Computed values

1. monoclinic KTl3U2Te6 [C2/m]: r²SCAN+rVV10 magnetic moment 0.00 μB per atom